{"formula": "AgMgSr", "sg": "P-62m, hexagonal", "xc": "DFT (r2SCAN)", "mean Bader basin volume (Sr) [Å³]": 21.9, "mean Bader basin volume (Mg) [Å³]": 15.7, "mean Bader basin volume (Ag) [Å³]": 46.5}
{"formula": "Y5Ru3", "sg": "C2/m", "xc": "DFT (r2SCAN)", "mean Bader basin volume (Y) [Å³]": 17.8, "mean Bader basin volume (Ru) [Å³]": 33.8}
{"formula": "Pd6Mn2V", "sg": "Fmmm, orthorhombic", "xc": "DFT (r2SCAN)", "mean Bader basin volume (V) [Å³]": 10.4, "mean Bader basin volume (Mn) [Å³]": 11.0, "mean Bader basin volume (Pd) [Å³]": 16.6}
{"formula": "ZnRh2Zr2", "sg": "Immm, orthorhombic", "xc": "DFT (r2SCAN)", "mean Bader basin volume (Zr) [Å³]": 14.6, "mean Bader basin volume (Rh) [Å³]": 21.9, "mean Bader basin volume (Zn) [Å³]": 14.9}